Calculated properties

| Crystal | System | Method | Change in vacuum level on surface modification, aligned to the potential in the slab interior [eV] |
|---|---|---|---|
| hydroxylated monoclinic HfO2(001), with 7.6 bridging OH per nm², after replacing 3.8 OH per nm² by Cl | 1.05 nm² cell | rev-vdW-DF2//r²SCAN+rVV10 | 0.80 |